We ran r2SCAN + harmonic transition-state theory on an O vacancy near the interface of amorphous Al2O3 on amorphous InGa3Zn2O8 (4.9 Å into the amorphous InGa3Zn2O8 from interface 1, total charge +2, reaction: H in the O vacancy + H on a nearby anion → the vacancy + H2) (remark: one path at one site in one model; only H's modes are counted; no tunnelling; not checked against measurements) and found that its hydrogen-to-deuterium isotope effect on the forward reaction rate at 125 °C is 2.1 and its hydrogen-to-deuterium isotope effect on the forward reaction rate at 400 °C is 1.6. When an intermediate species in the vapor-phase ligand exchange of HfF4 with AlH3 producing HfHF3 and AlH2F (2S+1 = 1, both reactant-side and product-side bonds present) is calculated with PW6B95-D3(BJ)//ωB97X-D3(BJ) (remark: not checked against measurements), the enthalpy minus the summed enthalpies of the isolated reactants, all at 298 K is -111.7 kJ mol⁻¹. We ran LAK on r2SCAN geometries on a Zn atom (bonded to 4 O; to 5 O without the defect; 3.77 Å from the defect) at an O vacancy (charge 0; the missing O was bonded to 1 In, 1 Ga and 1 Zn; nearest metals Zn at 1.5 Å, Ga at 1.7 Å, In at 2.7 Å, Zn at 3.2 Å and Zn at 3.4 Å) in amorphous indium gallium zinc oxide with an atomic ratio of In:Ga:Zn = 5:1:6 (remark: such values missed their lab check; a learned potential made the glass; it may ionize in a larger cell) and found that its ⁶⁷Zn C_Q is 15.9 MHz. When an O atom (bonded to 2 Ga and 1 Zn; to 1 Ga and 2 Zn without the defect; 2.62 Å from the defect) at an O vacancy holding one H (charge -1; as H on metal; the missing O was bonded to 1 In, 1 Ga and 1 Zn; nearest metals Zn at 1.5 Å, Ga at 1.6 Å, In at 2.4 Å, Ga at 3.1 Å and Zn at 3.3 Å) in amorphous indium gallium zinc oxide with an atomic ratio of In:Ga:Zn = 1:3:2 is calculated with r2SCAN (remark: not checked against measurements; a learned potential made the glass; the structure isn't a minimum in HSE06; metals trap two of the electrons, and in HSE06 such forms are almost never as stable as charge +1; without the cell's charged background, about 0.2 eV higher per unit of positive charge; with the core hole its sign may differ), the initial-state O 1s binding energy relative to the average for oxygen in the defect-free film is -0.03 eV and the ΔEB(O 1s, initial state) with respect to the same site in the defect-free cell is -0.32 eV. We ran HSE06 on a Cu atom occupying a Si lattice site (Cu_Si) in sinoite (Si2N2O) (charge +1, spin 2, about C1 symmetry, nucleus: Cu with 1 O at 1.78 Å and 3 N at 1.85 to 1.97 Å, part of the defect and with the most spin) (remark: not checked against measurements) and found that its CQ(⁶³Cu) is 68.3 MHz and its electric field gradient asymmetry parameter is 0.82. We ran transition-state theory on rev-vdW-DF2//r2SCAN+rVV10 on dicarbonyl(methylcyclopentadienyl)(nitrosyl)molybdenum adsorbed on a full inhibitor layer of (dimethylamino)trimethylsilane (bound by SiMe3(NMe2) → SiC5H14N* + ½ H2; 2.0 per nm²), less one molecule per cell, on bare tungsten(110) (supercell area of 1.48 nm²) (remark: not checked against measurements; with estimated vibrations) and found that its Arrhenius desorption activation energy of the intact molecule at 250 °C is 5.55 eV, its decadic logarithm of the molecular desorption rate constant in s⁻¹ at 150 °C is -44.0, its decadic logarithm of the molecular desorption rate constant in s⁻¹ at 250 °C is -31.4 and its decadic logarithm of the molecular desorption rate constant in s⁻¹ at 350 °C is -22.8. We ran transition-state theory on r2SCAN+rVV10 on a single Rh adatom at a type-A step edge (square microfacet) of Ir(111) (remark: this method missed its lab check on barriers; the prefactor is assumed, and may be tenfold off) and found that its exchange-mediated step-descent rate per path, 25 °C is 0.54 s⁻¹, its exchange-mediated step-descent rate per path, 100 °C is 190 s⁻¹, its exchange-mediated step-descent rate per path, 250 °C is 160000 s⁻¹ and its exchange-mediated step-descent rate per path, 400 °C is 6.4e+06 s⁻¹. We ran PBEsol ΔSCF on HSE06 geometries on a C atom (bonded to 1 F at 1.42 Å and 3 Si at 1.85 to 1.89 Å; bonded to the added F; 0.8 Å into the 4H-SiC from the interface) at a C dangling bond (backed by three Si) with added F (charge 0; 0.2 Å into the 4H-SiC from the interface) in a stack of SiO2 on 4H-SiC(11-20) (remark: atoms' shifts narrowly missed their lab check; one small model of the interface) and found that its C 1s core-level shift relative to the same atom in the defect-free structure is 1.77 eV, its contribution of initial-state effects to the carbon 1s XPS shift compared with the same atom without the defect is 1.81 eV and its screening part of the defect-induced C 1s core-level shift (same atom, with vs. without the defect) is -0.04 eV. We ran ωB97X-D3(BJ) on gaseous chd⁺ (doublet, cation of: 1,3-cyclohexadiene) and found that its zero-point energy is 3.333 eV. When Al on Sn's site in rutile SnO2 (P42/mnm) (charge -1, no free-carrier scattering, 1e20 defects/cm³, averaged over directions) is calculated with PBEsol (partly with r2SCAN force constants) + T-matrix and Boltzmann transport (remark: the same calculation in r2SCAN missed its lab check on dopants that give free carriers; the defect's scattering is probably a little low), the relative reduction in κph (300 K) is 17 % and the thermal resistivity increment ΔW (300 K) is 5.5 m K/kW. We ran rev-vdW-DF2//r2SCAN+rVV10 on tBuNH2 adsorbed on hydroxylated α-Al2O3(0001), with 15.3 bridging OH per nm² (associative (non-dissociative) adsorption at 0.73 nm⁻²) (remark: not checked against measurements) and found that its adsorption energy E_ads (negative = exothermic) is -0.61 eV. When an Er atom occupying a Mg lattice site (Er_Mg) in rock salt MgO (defect charge +1, concentration 1e20 cm⁻³, carrier-phonon scattering not included) is calculated with r2SCAN + T-matrix and Boltzmann transport (remark: this method missed its lab check on dopants that give free carriers), the lattice thermal conductivity κL at 300 K in the mass-only approximation for defect scattering is 42.2 W/(m·K). When the reaction Si2H6(g) + H* → Si2H5* + H2(g) (exchange with a surface group; the molecule's Si atom gives one of its own H atoms to the leaving group, and takes the surface's) at a surface Si atom on Si(111):H (simulation cell of area 1.15 nm²) is calculated with r2SCAN+rVV10, the ΔZPE (adsorbed reactants → transition state) is -0.11 eV, the zero-point correction to ETS − E(separated reactants) is -0.10 eV, the zero-point energy correction to the adsorption energy before reaction is 0.02 eV and the ΔZPVE from isolated reactants to isolated products is -0.11 eV. We ran r2SCAN+rVV10 on the band of the rock of NH2 bonded to Si (the higher in wavenumber of 2 such; 4 modes per cell) at the reacting site after the step N-H* + MoCl5 → N-MoCl4* + HCl on β-Si3N4(0001) with 6.0 NH2 and 6.0 NH per nm² (1.5 nm² cell) (remark: such values missed their lab check in r2SCAN+rVV10; the product may have lower forms) and found that its ω_harm (intensity-weighted mean) is 899 1/cm and its harmonic wavenumber after deuteration (H → D) is 723 1/cm. We ran r2SCAN on an O atom (bonded to 2 Ga; 3.32 Å from the defect) at an O vacancy holding one H (charge -1; as H on metal; the missing O was bonded to 3 In; nearest metals In at 1.6 Å, In at 2.1 Å, Ga at 3.1 Å, In at 3.5 Å and In at 3.6 Å) in amorphous In-Ga oxide (In:Ga = 1:1) (remark: such values missed their lab check; a learned potential made the glass; it may ionize in a larger cell; metals trap two of the electrons, and in HSE06 such forms are almost never as stable as charge +1) and found that its ¹⁷O quadrupolar coupling constant C_Q is 5.27 MHz and its quadrupolar asymmetry parameter ηQ is 0.79. We ran detailed balance with unit sticking on rev-vdW-DF2 on RuH2(PF3)4 adsorbed on Ru(0001) (remark: this method missed its lab check on binding energies; an adsorbed state has a lower form, perhaps behind a barrier; some starts fell apart, so it may be short-lived) and found that its log10 k_des(200 °C) in s⁻¹ is 11.6, its log10 k_des(300 °C) in s⁻¹ is 12.7 and its log10 k_des(400 °C) in s⁻¹ is 13.4. When the reaction O-H* + HfCp(OMe)3 → O-Hf(C5H5)(OMe)2* + MeOH (HfCp(OMe)3 = (cyclopentadienyl)trimethoxohafnium) on amorphous Ta2O5 surface with an OH density of 4.7 nm⁻² (supercell area of 1.27 nm²) is calculated with ωB97M-V//r2SCAN+rVV10 (remark: not checked against measurements; one patch of a glass that a learned potential made; the slab has a lower form), the reaction energy to the adsorbed products, relative to the separated reactants is -2.25 eV, the reaction energy to the fully separated products, referenced to the separated reactants is -1.07 eV and the energy cost of desorbing the volatile by-product is 1.17 eV. We ran RPBE//rev-vdW-DF2 on the reaction RhH(PF3)4* → RhH(PF3)3* + PF3* on Si-terminated MnP-type RhSi(011) (axes b < a < c) (remark: this method puts whole depositions too far uphill) and found that its energy of reaction with all species adsorbed separately is -1.55 eV. When gaseous VCl (name: vanadium monochloride) is calculated with ωB97M-V without VV10//ωB97X-D3(BJ) (remark: not checked against measurements), the mean electronic polarisability at zero frequency is 11.5 Å³. We ran r2SCAN+rVV10 on the reaction O-Hf(NEtMe)3* + glycol → O-Hf(NEtMe)2(OCH2CH2OH)* + HNEtMe (co-reactant's ligand exchange; following O-H* + Hf(NEtMe)4 → O-Hf(NEtMe)3* + HNEtMe; the grafted Hf is bonded to one O and one OH of the surface) on α-cristobalite SiO2(101) surface with a single-silanol density of 4.9 nm⁻² (surface supercell of 1.63 nm²) and found that its d_Hf-O (new bond, final state) is 1.96 Å. We ran r2SCAN on a pair made of a H interstitial and an O vacancy defect (H_i–v_O) in monoclinic ZrO2 (lowest formation energy configuration for each q) (remark: not checked against measurements) and found that its V_rel (q = -2, EF = VBM) is 4.0 Å³ and its defect relaxation volume in charge state -2 at EF = E_CBM is 3.8 Å³. When Hf-substituted beta-Ga2O3 (C2/m, Ga-site fraction 2.5%, dopant concentration 9.5×10²⁰ cm⁻³) (neutral impurity under periodic boundary conditions, site surrounded by 6 O, cell held at the undoped r2SCAN lattice, without spin-orbit coupling) is calculated with LAK on r2SCAN geometries (remark: not checked against measurements), the Fermi velocity relative to that of the undoped band, corrected for supercell zone folding is 0.98, the retained spectral weight (unfolded band, Fermi surface) is 98 %, the site-projected band weight on Hf (Fermi surface) is 0.9 % and the projected weight of the undoped band on the atom to be replaced, at the Fermi surface is 1.3 %. When an O atom (bonded to 1 In, 1 Ga and 1 Zn; 3.68 Å from the defect) at interstitial H (charge -1; as a hydroxyl; nearest metals Zn at 2.4 Å, Zn at 2.6 Å, In at 2.8 Å, Zn at 3.2 Å and In at 3.3 Å) in low-density amorphous InGaZnO4 (5.53 g/cm³) is calculated with r2SCAN (remark: not checked against measurements; a learned potential made the glass; metals trap two of the electrons, and in HSE06 such forms are almost never as stable as charge +1; without the cell's charged background, about 0.2 eV higher per unit of positive charge; with the core hole its sign may differ), the initial-state O 1s binding energy relative to the average for oxygen in the defect-free film is -0.30 eV and the ΔEB(O 1s, initial state) with respect to the same site in the defect-free cell is -0.09 eV. We ran PBE0-D3(BJ)//ωB97X-D3(BJ) on the C2F3⁺ + F + 2e⁻ channel in electron ionization of gaseous C2F4 (parent molecule: tetrafluoroethylene) (remark: a ground state's spin is unsure) and found that its minimum energy thermochemically required for the reaction at 0 K is 15.18 eV.